r2SCAN run on hafnium dioxide (No. 29), (Sr_Hf + Ti_Hf) complex (remark: the host may rearrange around Sr_Hf–Ti_Hf(+2); the host may rearrange around Sr_Hf(+2)) finished: pairing energy (Sr_Hf•• + Ti_Hf× -> (Sr_Hf–Ti_Hf)••, energy cost of separating the pair) = 0.49 eV
HSE06 run on La2Ti2O7 (P21), Ti on La's site, site 2a at 0.35 0.54 0.89 (remark: further charges may be stable) finished: E(+1/0) - E_VBM = 3.39 eV, E_CBM - E(+1/0) = 1.17 eV
r2SCAN run on indium(II) oxide (No. 139) finished: energy above the hull (EAH) = 0.0 meV per atom, cohesive energy of the solid = 4.17 eV/atom, crystal density = 5.97 g/cc
HSE06 run on InRhO3 (No. 167), random solid solution finished: computed VBM–CBM gap = 2.70 eV
r2SCAN run on Sn7Cu2Ca6 (No. 12), (201) facet, terminated by a half layer of Sn over Ca finished: Δz of surface Sn (positive away from the slab center) = -0.23 Å
HSE06 run on calcium aluminum silicon nitride (No. 4), (100) facet, terminated by AlN over Ca, from the bulk band edges finished: VBM depth below vacuum = 4.35 eV
r2SCAN run on TaNiGa (F-43m), (110) surface, ending in half a plane of TaNiGa over TaNiGa, from the bulk band edges finished: VBM depth below vacuum = 4.56 eV
RPA+ on r2SCAN's orbitals run on strontium titanium oxide, interstitial B diffusion, tetragonal, q=+3 (remark: this method missed its lab check) finished: E_mig for diffusion in three dimensions = 1.87 eV
r2SCAN run on GaInAg2S4 (No. 82) finished: d_NN(Ga–S) = 2.29 Å, d_NN(In–S) = 2.48 Å, d_NN(Ag–S) = 2.55 Å
r2SCAN with HSE06 band edges run on gamma-Ca2SiO4 (Pnma), Ca vacancy, site 4a at 0 0 0 (remark: further charges may be stable) finished: E(-1/-2) - E_VBM = 2.40 eV, E_CBM - E(-1/-2) = 3.52 eV
r2SCAN+rVV10 run on InYBa2Se5 (No. 36), (100) facet, terminated by a half layer of InYBa2Se5 over InYBa2Se5, from the bulk band edges finished: conduction band minimum below the vacuum level = 3.45 eV
r2SCAN run on Pt2Fe (No. 63), (001) facet, terminated by Pt2Fe over Pt2Fe finished: sphere-integrated magnetic moment of the topmost iron atoms = 3.43 μB, sphere-integrated magnetic moment of the topmost platinum atoms = 0.35 μB
r2SCAN run on tetragonal WO3 (P4/ncc), (100) surface, ending in half a plane of WO over O finished: surface energy σ = 0.61 J/m²
r2SCAN run on Y5Ge4 (No. 64), (110) facet, terminated by a half layer of Y over Y and Ge finished: vacuum work function = 3.13 eV
r2SCAN run on Mn2Ba2As2O (No. 12), (20-1) facet, terminated by As over Mn, from the bulk band edges finished: VBM depth below vacuum = 4.38 eV
r2SCAN run on NbBe12 (I4/mmm), (101) surface, ending in half a plane of Be over Be and 4 Be finished: vacuum work function = 4.76 eV